Computed values

## AuGaHfO3 (gold gallium hafnium oxide) (P2_1/c)
r2SCAN+rVV10 results
formation energy: -2.47 eV per atom

## NiZnP2 (nickel zinc phosphide) (P-3m1), (01-11) slab, spin-paired calculation
r²SCAN results
surface formation energy: 0.65 J/m²